First-principles data

the fourth transition state in the aqueous cleavage of the Ta-O bond of TaO(OH)2-OTaO(OH)2 (a cluster model of Ta2O5) by H2O2 (keeping its O-O bond) (3 further explicit waters, etchant at 1 mol/L, a path on which the metal first binds the new group; at this point: 2 H transfers) was studied in B3LYP-D4/C-PCM, where its Ta-O distance (bond to the leaving group) equals 2.028 Å and its magnitude of the imaginary frequency equals 673 cm-1.
Within ωB97X-D3(BJ), gaseous TaO(NH2) (name: amidooxotantalum) is found to have a Ta-O distance of 1.697 Å, a Ta-N distance of 1.941 Å and a N-Ta-O angle of 106 degrees.
the second transition state in the aqueous cleavage of the Ta-O bond of TaO(OH)2-OTaO(OH)2 (a cluster model of Ta2O5) by HBr (3 further explicit waters, etchant at 1 mol/L, its parts already together, a path on which the metal first binds the new group; at this point: Ta-O breaks) was studied in B3LYP-D4/C-PCM, where its Ta-O distance (bond to the leaving group) equals 3.028 Å and its magnitude of the imaginary frequency equals 81 cm-1.
the third saddle point along the reaction path for Ta–O bond rupture by H3PO4 in water-solvated TaO(OH)2-OTaO(OH)2 (cluster model for Ta2O5) (3 further explicit waters, etchant at 1 mol/L, a path on which the metal first binds the new group; at this point: Ta-O breaks) was studied in B3LYP-D4/C-PCM, where its Ta-O distance (bond to the leaving group) equals 2.999 Å and its magnitude of the imaginary frequency equals 72 cm-1.